Computed values

r2SCAN shifted to the HSE06 gap run on monoclinic Sr2NbN3 (C2/c) finished: refractive index at 589 nm (nearly perpendicular to the bc plane) = 2.54, refractive index at 589 nm (along b) = 2.59, refractive index at 589 nm (at 4° from c) = 2.86
r2SCAN+rVV10 shifted to the HSE06 gap run on orthorhombic KLi2VS4 (Ama2) finished: refractive index at 589 nm (along a) = 2.34, refractive index at 589 nm (along b) = 2.36, refractive index at 589 nm (along c) = 2.41
r2SCAN shifted to the HSE06 gap run on monoclinic U2NpN6 (C2/m) finished: refractive index at 589 nm (nearly perpendicular to the ab plane) = 4.34, refractive index at 589 nm (at 10° from a) = 4.98, refractive index at 589 nm (along b) = 5.31
r2SCAN shifted to the HSE06 gap run on monoclinic PdSbO4 (P2/c) finished: refractive index at 589 nm (at 33° from c) = 3.40, refractive index at 589 nm (along b) = 3.38, refractive index at 589 nm (at 29° from a) = 4.99